vacancy-ordered double perovskite cesium hexachloroplumbate(IV) by r2SCAN -> calculated lowest direct bandgap 1.639 eV
Hf$_{2}$ZrS$_{3}$Se$_{3}$ (space group #156) by GW (G0W0@PBE) -> calculated lowest direct bandgap 1.855 eV
SnGeSi2O8 (space group Pmmm) by HSE06@PBE -> calculated lowest direct bandgap 4.260 eV
SiPH$_{6}$F, 2D sheet by PBE0@PBE -> calculated lowest direct bandgap 7.430 eV
InAl$_{7}$N$_{8}$ (space group #123), (001) biaxial strain, ε = +2% by r2SCAN -> calculated lowest direct bandgap 3.887 eV
LiBiHfTiO6 (space group F-43m) by HSEsol -> calculated lowest direct bandgap 2.397 eV
rocksalt strontium oxide (space group #225) by GW (G0W0@PBEsol) -> calculated lowest direct bandgap 5.157 eV [expt.: smallest direct gap 5.79 eV (NaCl type, single crystal, 2 K, direct gap at X point)]
CaGaGeH (space group #156) by LDA -> calculated lowest direct bandgap 0.884 eV
Na$_{2}$Mg$_{2}$CS (space group #99), (001) biaxial strain, ε = -0.75% by HSE06@PBE -> calculated lowest direct bandgap 1.665 eV
Zn$_{5}$HgS$_{3}$Te$_{3}$ (space group #156) by r2SCAN -> calculated lowest direct bandgap 0.471 eV
SbIn$_{3}$O$_{6}$ (space group #146) by PBEsol -> calculated lowest direct bandgap 1.678 eV
GaAl$_{5}$PSb$_{4}$As (space group #6) by HSE06@PBE -> calculated lowest direct bandgap 1.056 eV